DFT results

* NbHfSr₂O₆ (I4/m), -0.75% biaxial strain in the (100) plane: PBE density of states within about 0.2 eV of the Fermi level 0.245 states/eV per atom
* CrMoNi$_{6}$ (P-6m2), at 2.5 GPa: PBEsol density of states within about 0.2 eV of the Fermi level 1.102 states/eV per atom, spin polarisation near the Fermi level 31.29 %, largest spin moment on one atom 2.076 μB
* Ge-II: PBEsol density of states within about 0.2 eV of the Fermi level 0.410 states/eV per atom, mean Fermi velocity 13.20 10⁵ m/s
* Au$_{2}$In (P6$_{3}$/mmc): optB88-vdW density of states within about 0.2 eV of the Fermi level 0.304 states/eV per atom
* fcc Cu: PBE density of states within about 0.2 eV of the Fermi level 0.305 states/eV per atom, energy relative to the P63/mmc structure -4.05 meV/atom
* Cd$_{3}$Li (Pm-3m): PBE density of states within about 0.2 eV of the Fermi level 0.337 states/eV per atom, mean Fermi velocity 11.88 10⁵ m/s, shear modulus (Hill average) 16.71 GPa, Young's modulus (Hill average) 44.68 GPa, elastic constant C11 59.34 GPa, elastic constant C12 38.99 GPa
* ZrHf3N4 (Cmmm), on the lattice of ZrTi3N4: revPBE density of states within about 0.2 eV of the Fermi level 0.255 states/eV per atom
* SiVZr (P4/nmm), under +3% shear between [001] and [100]: r²SCAN density of states within about 0.2 eV of the Fermi level 0.452 states/eV per atom
* NZr (P6$_{3}$/mmc): PW91 density of states within about 0.2 eV of the Fermi level 0.275 states/eV per atom
* CuIn (R-3m), at 20 GPa: r²SCAN density of states within about 0.2 eV of the Fermi level 0.317 states/eV per atom, mean Fermi velocity 11.89 10⁵ m/s
* PbGe3 (R3m), on the lattice of SnGe3: LDA density of states within about 0.2 eV of the Fermi level 0.082 states/eV per atom
* Sn2STe (Pm), on the lattice of Ge2STe: PBEsol density of states within about 0.2 eV of the Fermi level 0.187 states/eV per atom